| Formula | Space group | Functional | Largest lasting moment of a d shell in the paramagnet [μB] | Largest instantaneous moment of a d shell [μB] | Mass enhancement of the quasiparticles |
|---|---|---|---|---|---|
| LaYMn2Os2P4 | C222 | PBEsol+DMFT | 0.428 | 1.926 | 1.298 |
| Ni2AuCu | C2/m | PBEsol+DMFT | 0.354 | 1.007 | 2.412 |